DFT results

## BaGa2Sn in Pnma, No. 62
r²SCAN results
interband ε2 (3 eV): 17
interband ε2 (5 eV): 5.7